WMo3Se8 (P-6m2)
functional: r²SCAN+rVV10
B/G: 1.42
speed of longitudinal sound waves: 3.64 km/s
transverse sound velocity: 2.19 km/s
average sound velocity: 2.42 km/s
Debye temperature: 263 K
minimum lattice thermal conductivity κ$_{min}$: 0.59 W/mK

YIrGe$_{2}$ (Immm, #71)
functional: DFT (r2SCAN)
incompressibility: 134 GPa

Na$_{6}$NiO$_{4}$ (Cc, #9)
functional: r²SCAN+U
Bader partial charge averaged over Na sites: 0.83 e
Bader partial charge averaged over Ni sites: 1.07 e
Bader partial charge averaged over O sites: -1.52 e

Sr$_{2}$In$_{7}$Ge (P$\bar{4}$m2, #115)
functional: DFT (r2SCAN)
occupation n_5s per In atom: 1.1
indium 5s band centre (filled states only, Fermi level at zero): -5.93 eV
occupation n_5p per In atom: 2.3
indium 5p band centre (filled states only, Fermi level at zero): -3.12 eV
occupation n_4s per Ge atom: 1.6
germanium 4s band centre (filled states only, Fermi level at zero): -7.95 eV

Tl$_{6}$CdF$_{8}$ (R$\bar{3}$, #148)
functional: DFT (r2SCAN)
first-neighbor distance r(Cd–F): 2.24 Å
first-neighbor distance r(Tl–F): 2.45 Å

CaAgCuF$_{6}$ (P$\bar{1}$, #2)
functional: r²SCAN+U
formation energy: -2.4 eV per atom

Cs$_{3}$Y$_{2}$NpTe$_{6}$ (C2/m, #12)
functional: r²SCAN+rVV10
avg. Bader vol. (Cs): 40.1 Å³
avg. Bader vol. (Y): 16.8 Å³
avg. Bader vol. (Np): 24.1 Å³
avg. Bader vol. (Te): 49.6 Å³

lindgrenite (Cu$_{3}$Mo$_{2}$O$_{8}$(OH)$_{2}$)
functional: r²SCAN shifted to the HSE06 gap
lowest photon energy with direct absorption coefficient α$_{dir}$ ≥ 1 μm⁻¹: 3.90 eV
calculated excess of the optical onset over the energy gap: 0.17 eV
lowest photon energy with direct absorption coefficient α$_{dir}$ ≥ 10 μm⁻¹: 4.24 eV
α$_{dir}$(589 nm): 0.00 per μm
photovoltaic efficiency limit of a 0.5 μm film from direct optical transitions: 0.1 %